Simulation summary

With DFT-r2SCAN, we obtain for monoclinic chromium iridium molybdenum oxide CrIr2MoO10 in No. 7 a density of 7.71 g cm⁻³, a crystal binding energy relative to isolated atoms of 5.08 eV atom⁻¹ and a total density of states (TDOS) at E_F of 0.249 per eV per atom.

Calculations on hexagonal lithium manganese germanide LiMnGe in No. 194 with DFT-r2SCAN yield a density of 4.86 g cm⁻³, a crystal binding energy relative to isolated atoms of 3.20 eV atom⁻¹ and a total density of states (TDOS) at E_F of 0.206 per eV per atom.

With DFT-r2SCAN, we obtain for CaIr2O5 in Pnnm a density of 9.16 g cm⁻³, a signed distance to the hull of all other phases (positive above) of 42 meV/atom, a crystal binding energy relative to isolated atoms of 5.32 eV atom⁻¹ and a total density of states (TDOS) at E_F of 0.32 per eV per atom.

With DFT-r2SCAN, we obtain for hexagonal Mn-Fe-Al compound Mn3Fe2Al3 in No. 193 a density of 5.44 g cm⁻³, a signed distance to the hull of all other phases (positive above) of 65 meV/atom, a crystal binding energy relative to isolated atoms of 3.92 eV atom⁻¹ and a total density of states (TDOS) at E_F of 0.41 per eV per atom.

Calculations on tetragonal niobium boride Nb5B3 in No. 140 with DFT-r2SCAN yield a density of 7.76 g cm⁻³, a signed distance to the hull of all other phases (positive above) of 117 meV/atom, a crystal binding energy relative to isolated atoms of 6.89 eV atom⁻¹ and a total density of states (TDOS) at E_F of 0.64 per eV per atom.

Calculations on triclinic Ge2Si3Se5 in No. 2 with DFT-r2SCAN yield a density of 4.07 g cm⁻³, a signed distance to the hull of all other phases (positive above) of 44 meV/atom and a crystal binding energy relative to isolated atoms of 3.79 eV atom⁻¹.

With DFT-r2SCAN, we obtain for cubic manganese phosphide MnP in No. 216 a density of 3.42 g cm⁻³, a signed distance to the hull of all other phases (positive above) of 343 meV/atom, a crystal binding energy relative to isolated atoms of 3.52 eV atom⁻¹ and a total density of states (TDOS) at E_F of 0.35 per eV per atom. When MnP (Pnma) is measured, the density is 5.71 g/cm³.

Calculations on monoclinic lithium molybdenum telluride Li2MoTe3 in No. 12 with DFT-r2SCAN yield a density of 5.87 g cm⁻³, a signed distance to the hull of all other phases (positive above) of 188 meV/atom, a crystal binding energy relative to isolated atoms of 3.16 eV atom⁻¹ and a total density of states (TDOS) at E_F of 0.27 per eV per atom.

With r²SCAN+rVV10, we obtain for cubic iron germanide Fe7Ge in No. 229 a density of 8.15 g cm⁻³, a signed distance to the hull of all other phases (positive above) of 0 meV/atom, a crystal binding energy relative to isolated atoms of 4.88 eV atom⁻¹ and a total density of states (TDOS) at E_F of 0.44 per eV per atom.

Calculations on NiC in P-3m1 with r²SCAN+rVV10 yield a density of 6.22 g cm⁻³, a signed distance to the hull of all other phases (positive above) of 33 meV/atom, a crystal binding energy relative to isolated atoms of 6.28 eV atom⁻¹ and a total density of states (TDOS) at E_F of 0.56 per eV per atom.

With DFT-r2SCAN, we obtain for rhombohedral scandium gallium oxide ScGaO2 in No. 160 a density of 4.11 g cm⁻³, a signed distance to the hull of all other phases (positive above) of 376 meV/atom and a crystal binding energy relative to isolated atoms of 5.61 eV atom⁻¹.

With r²SCAN+U, we obtain for monoclinic strontium cobalt iron oxide Sr3CoFeO5 in No. 8 a density of 5.27 g cm⁻³ and a signed distance to the hull of all other phases (positive above) of 56 meV/atom.

With r²SCAN+rVV10, we obtain for monoclinic strontium gallium bismuth arsenide SrGa2BiAs in No. 12 a density of 6.18 g cm⁻³, a crystal binding energy relative to isolated atoms of 3.28 eV atom⁻¹ and a total density of states (TDOS) at E_F of 0.02 per eV per atom.

With DFT-r2SCAN, we obtain for trigonal aluminum carbide Al3C2 in No. 164 a density of 2.88 g cm⁻³, a signed distance to the hull of all other phases (positive above) of 38 meV/atom, a crystal binding energy relative to isolated atoms of 5.37 eV atom⁻¹ and a total density of states (TDOS) at E_F of 0.03 per eV per atom.

With r²SCAN+rVV10, we obtain for monoclinic iron copper gold phosphide Fe2CuAuP2 in No. 8 a density of 9.70 g cm⁻³, a signed distance to the hull of all other phases (positive above) of 47 meV/atom, a crystal binding energy relative to isolated atoms of 4.44 eV atom⁻¹ and a total density of states (TDOS) at E_F of 0.18 per eV per atom.

Calculations on monoclinic cobalt niobium molybdenum sulfide Co2NbMoS6 in No. 12 with r²SCAN+rVV10 yield a density of 5.10 g cm⁻³, a signed distance to the hull of all other phases (positive above) of 20 meV/atom, a crystal binding energy relative to isolated atoms of 5.01 eV atom⁻¹ and a total density of states (TDOS) at E_F of 0.22 per eV per atom.

With r²SCAN+rVV10, we obtain for orthorhombic Ag2GeS3 in No. 36 (no spin) a density of 4.85 g cm⁻³ and a crystal binding energy relative to isolated atoms of 3.55 eV atom⁻¹. In the lab, Ag2GeS3 (orthorhombic, Cmc21) shows a density of 4.82 g/cm³ (experimental).

Calculations on monoclinic barium iridium sulfide Ba2Ir2S5 in No. 11 with DFT-r2SCAN yield a density of 6.30 g cm⁻³, a signed distance to the hull of all other phases (positive above) of 83 meV/atom, a crystal binding energy relative to isolated atoms of 4.96 eV atom⁻¹ and a total density of states (TDOS) at E_F of 0.03 per eV per atom.

Calculations on tetragonal silver selenide Ag4Se in No. 129 with r²SCAN+rVV10 yield a density of 9.21 g cm⁻³, a signed distance to the hull of all other phases (positive above) of 16 meV/atom, a crystal binding energy relative to isolated atoms of 3.13 eV atom⁻¹ and a total density of states (TDOS) at E_F of 0.14 per eV per atom.

With r²SCAN+rVV10, we obtain for orthorhombic zirconium ruthenium phosphide ZrRuP2 in No. 62 a density of 6.66 g cm⁻³, a signed distance to the hull of all other phases (positive above) of 304 meV/atom, a crystal binding energy relative to isolated atoms of 5.76 eV atom⁻¹ and a total density of states (TDOS) at E_F of 0.34 per eV per atom.

Calculations on Mn2GaBi in P4/nmm with DFT-r2SCAN yield a density of 7.92 g cm⁻³, a signed distance to the hull of all other phases (positive above) of 152 meV/atom, a crystal binding energy relative to isolated atoms of 2.89 eV atom⁻¹ and a total density of states (TDOS) at E_F of 0.70 per eV per atom.

With DFT-r2SCAN, we obtain for MnPd2Au2 in C2/m a density of 13.78 g cm⁻³, a signed distance to the hull of all other phases (positive above) of 29 meV/atom, a crystal binding energy relative to isolated atoms of 3.97 eV atom⁻¹ and a total density of states (TDOS) at E_F of 0.35 per eV per atom.

With DFT-r2SCAN, we obtain for cubic Ba-Ag compound BaAg in No. 221 a density of 6.00 g cm⁻³, a crystal binding energy relative to isolated atoms of 2.68 eV atom⁻¹ and a total density of states (TDOS) at E_F of 0.942 per eV per atom. Experiment gives BaAg (FeB type, Pnma) a density of 5.68 g/cm³ (X-ray diffraction).

With DFT-r2SCAN, we obtain for orthorhombic yttrium rhodium cadmium silicide YRhCdSi in No. 63 (no spin) a density of 6.98 g cm⁻³, a crystal binding energy relative to isolated atoms of 4.64 eV atom⁻¹ and a total density of states (TDOS) at E_F of 0.467 per eV per atom.

With r²SCAN+rVV10, we obtain for orthorhombic Mg2GaPN4 in No. 31 a density of 3.90 g cm⁻³ and a crystal binding energy relative to isolated atoms of 4.70 eV atom⁻¹.

With DFT-r2SCAN, we obtain for tetragonal Co-Ni-Cu compound CoNi2Cu in No. 123 a density of 9.11 g cm⁻³, a signed distance to the hull of all other phases (positive above) of 74 meV/atom, a crystal binding energy relative to isolated atoms of 4.42 eV atom⁻¹ and a total density of states (TDOS) at E_F of 0.64 per eV per atom.

Calculations on hexagonal nickel molybdenum nitride NiMoN2 in No. 194 with DFT-r2SCAN yield a density of 6.94 g cm⁻³, a crystal binding energy relative to isolated atoms of 5.13 eV atom⁻¹ and a total density of states (TDOS) at E_F of 0.536 per eV per atom.

With DFT-r2SCAN, we obtain for monoclinic Ba2GeSiP4 in No. 5 a density of 3.95 g cm⁻³, a signed distance to the hull of all other phases (positive above) of 105 meV/atom and a crystal binding energy relative to isolated atoms of 4.01 eV atom⁻¹.

With DFT-r2SCAN, we obtain for Sc2In2N3 in P3m1 a density of 5.19 g cm⁻³, a signed distance to the hull of all other phases (positive above) of 55 meV/atom, a crystal binding energy relative to isolated atoms of 5.11 eV atom⁻¹ and a total density of states (TDOS) at E_F of 0.13 per eV per atom.

With DFT-r2SCAN, we obtain for NbFeSi in Pnma a density of 7.06 g cm⁻³, a signed distance to the hull of all other phases (positive above) of -54 meV/atom, a crystal binding energy relative to isolated atoms of 5.82 eV atom⁻¹ and a total density of states (TDOS) at E_F of 0.59 per eV per atom.

With DFT-r2SCAN, we obtain for MnCoAs in F-43m a density of 7.37 g cm⁻³, a signed distance to the hull of all other phases (positive above) of 83 meV/atom, a crystal binding energy relative to isolated atoms of 3.86 eV atom⁻¹ and a total density of states (TDOS) at E_F of 0.58 per eV per atom.

Calculations on monoclinic iron tin selenide FeSnSe3 in No. 11 with r²SCAN+rVV10 yield a density of 5.49 g cm⁻³, a signed distance to the hull of all other phases (positive above) of 58 meV/atom, a crystal binding energy relative to isolated atoms of 3.67 eV atom⁻¹ and a total density of states (TDOS) at E_F of 0.32 per eV per atom.